Calculated properties

| Compound | Symmetry | Case | Theory | Remark | Energy of formation [eV] |
|---|---|---|---|---|---|
| Y2MnSnO6 | R3 | neutral O vacancy (site 2 of 2), 40-atom cell, from the pure elements | HSE06 | doubtful: it includes the strain energy of another functional's geometry | 5.2 |
| Nb6Mo5Mn | Immm | neutral manganese-on-molybdenum antisite defect (site 1 of 3), 24-atom cell, μi = μi(pure element) | r2SCAN+rVV10 | - | 0.4 |
| Ni4Cu3 | I4/mmm | neutral copper vacancy (next to 8 Cu and 4 Ni), supercell size: 35 atoms, chemical potential limit: Cu-rich | PBEsol | - | 1.4 |
| Zr2TiS6 | P-3m1 | neutral zirconium-on-titanium antisite defect, 36-atom cell, μi = μi(pure element) | SevenNet-0+D3(BJ) (machine-learned potential) | - | -0.7 |
| HgZn2Te3 | Pm | neutral tellurium self-interstitial, 24-atom cell, μi = μi(pure element) | PBEsol | - | 2.2 |
| W5MoN6 | P3m1 | neutral tungsten vacancy (site 5 of 5), 48-atom cell, μi = μi(pure element) | r2SCAN+SOC | doubtful: it includes the strain energy of another functional's geometry | 1.3 |
| PtGaSi | F-43m | neutral silicon-on-gallium antisite defect, 48-atom cell, μi = μi(pure element) | SevenNet-0 (machine-learned potential) | - | 0.2 |
| InMnGaF6 | P312 | neutral lithium in an interstitial position, 27-atom cell, μi = μi(pure element) | r2SCAN | - | -0.7 |
| YAgHfS4 | Imma | neutral silver-on-yttrium antisite defect, 28-atom cell, μi = μi(pure element) | HSE06 | doubtful: it includes the strain energy of another functional's geometry | 7.5 |
| La2Pd5Si2 | P4/mmm | neutral lanthanum vacancy (12-fold site), 36-atom cell, μi = μi(pure element) | PET-OMAD-S (machine-learned potential) | - | 3.4 |
| GeSi3 | Pm | neutral Si vacancy (site 11 of 12), 32-atom cell, Ge-rich | PBEsol | - | 3.3 |
| UCd2O5 | C2/c | neutral oxygen vacancy (site 3 of 3), 32-atom cell, μi = μi(pure element) | PBEsol | - | 3.2 |